First-principles data

PET-OMat-S (machine-learned potential) gives vanadium substituting for Cr in Mo-Cr compound MoCr₂ in Fd3̄m (substituted fraction x = 1/16) a substitution energy of -0.1 eV.
SG4 gives neutral Nᵢ in Mg-Hf-Pt-Zn compound MgHfPtZn in F4̄3m (32-atom host supercell, chemical potentials taken from the elemental phases) (remark: doubtful: it includes the strain energy of another functional's geometry) an energy of formation of -0.7 eV.
GGA-PBEsol gives the (101) face of strontium lanthanum tin oxide Sr₂La₄Sn₃O₂ in I4/mmm (9.7 Å thin film) a surface energy of 0.8 J/m^2.
HSE gives U4Ir4TlIn in P4/m (remark: doubtful: it includes the strain energy of another functional's geometry) a formation enthalpy of -0.8 eV per atom.
MACE-MPA-0 (machine-learned potential) predicts that Lu(Mg) in gamma-magnesium orthogermanate (substituted fraction x = 1/8) has a substitution energy of -0.5 eV.
MS0 predicts that Zn(Si) in magnesium yttrium platinum silicide Mg₃Y₃PtSi₂ in P31m (substituted fraction x = 1/12) (remark: doubtful: it includes the strain energy of another functional's geometry) has a substitution energy of 1.2 eV.
WC predicts that Sn(As) in In₂GaP₂As in P3̄m1 (substituted fraction x = 1/4) has an electronic DOS in a window of about ±0.4 eV centered on the Fermi energy of 0.425 states/eV per atom.
HSE gives Al(Zn) in copper zinc tin oxide Cu₂ZnSnO₄ in C2/m (substituted fraction x = 1/4) a substitution energy of -2.3 eV.
MS-B86bl predicts that the (100) face of Mg-Pd-Al compound Mg₄PdAl in I422 (13.4 Å thin film) has a WF of 3.4 eV.
HSE predicts that Cl substituting for S (site 1 of 2) in CdS in Pmmn (1 in 12) (remark: doubtful: it includes the strain energy of another functional's geometry) has a substitution energy of 1.1 eV.
PET-OMat-S (machine-learned potential) predicts that the hafnium palladium antimonide Hf₆PdSb in Pm3̄ has a bulk modulus B0 of 114 GPa.
GGA-PBEsol predicts that In(Mg) (next to 2 Ag, 9 Mg and 3 Rh) in Mg-Rh-Ag compound Mg₃RhAg in C2/c (substituted fraction x = 1/18) has a substitution energy of -0.1 eV.
mBEEF predicts that Ca₂Mg₂Ag₅Au₃In₄ in Cm has a theoretical band-gap energy of 0.0 eV.
GGA-PBEsol predicts that Sn substituting for Sb in Ca2ScSbO6 in P21/c (1 in 4) has a substitution energy of 1.9 eV.
HSE predicts that the Zr-Nb-Ga compound Zr₄NbGa₃ in I4/mcm has a theoretical band-gap energy of 0.0 eV.
HSE predicts that Ag(Bi) in Bi₂Si₃O₉ in P6₃/m (substituted fraction x = 1/4) (remark: doubtful: it includes the strain energy of another functional's geometry) has a substitution energy of 6.0 eV.
LDA gives the (110) face of Ta-Nb-W compound TaNb₂W₃ in P4/mmm (6.8 Å thin film) an electronic DOS in a window of about ±0.2 eV centered on the Fermi energy of 0.973 states/eV per atom.
HSE predicts that neutral V(Ru) in Sc-Zr-Ru-Ag compound ScZrRuAg in P4mm (32-atom host supercell, chemical potentials taken from the elemental phases) (remark: doubtful: it includes the strain energy of another functional's geometry) has an energy of formation of 2.5 eV.
HSE predicts that Ti(In) in a sheet of indium trichloride (InCl₃) (substituted fraction x = 1/8) (remark: doubtful) has a theoretical widest band gap in the vicinity of the Fermi level of 2.810 eV.
GGA-PBEsol gives MgHgSe2 in Pmn21 a bulk modulus B0 of 48 GPa.
GGA-PBEsol predicts that the (001) face of Co-Cu compound CoCu₂ in P2/m (12.3 Å thin film) has an electronic DOS in a window of about ±0.2 eV centered on the Fermi energy of 1.014 states/eV per atom, a spin polarisation near the Fermi level of -65.12 % and a maximum local spin moment of 1.622 μB.
r2SCAN-L predicts that the Ag-Al compound Ag₃Al in P6̄m2 has an electronic DOS in a window of about ±0.2 eV centered on the Fermi energy of 0.195 states/eV per atom.
HSE06+D3 predicts that a sheet of SbAsTe3 in C2/m (2 layers) has an energy of cleavage of 0.3 J/m^2.
r²SCAN gives Te(Ga) in chalcopyrite CGSe (substituted fraction x = 1/8) a lattice parameter a of 5.628 Å, a lattice constant c of 11.28 Å, a mean dopant-site bond length (CN = 4) of 2.838 Å and a lattice volume change on a per-atom basis of 2.382 %.
HISS gives S(F) in rubidium hexafluorozirconate (Rb₂ZrF₆) in P3̄m1 (substituted fraction x = 1/18) a theoretical widest band gap in the vicinity of the Fermi level of 3.344 eV, a theoretical HOMO-LUMO gap of 2.999 eV, a net spin magnetisation per cell of 1 μB and a maximum local spin moment of 0.729 μB.
r²SCAN predicts that the (100) surface of Y5TeSe5 in C2/m (12.2 Å film) has an electronic DOS in a window of about ±0.2 eV centered on the Fermi energy of 0.398 states/eV per atom.
r2SCAN+D3(BJ) gives an atomically thin sheet of hafnium zirconium titanium telluride HfZr₂TiTe₈ in P2/m (2 ML) a theoretical band-gap energy of 0.0 eV.
optB88-vdW predicts that Hf(Zr) (site 2 of 2) in zirconium molybdenum nitride ZrMoN₂ in R3̄ (substituted fraction x = 1/12) has an electronic DOS in a window of about ±0.4 eV centered on the Fermi energy of 0.326 states/eV per atom.
r²SCAN gives the manganese beryllium selenide MnBe₃Se₄ in P4̄3m (remark: not the ground state) a bulk modulus B0 of 73 GPa.
TM predicts that Cl substituting for O in CmO2 in Fm-3m (1 in 16) has a net spin magnetisation per cell of 49 μB and a maximum local spin moment of 6.196 μB.
WC gives the (110) surface of NiSbAs in Pmn21 (8.9 Å film) a theoretical band-gap energy of 0.0 eV.
vdW-DF-cx gives the (010) face of Hg₂Zn₃S₄Se in Cm (3.9 Å thin film) an electron affinity of 3.3 eV.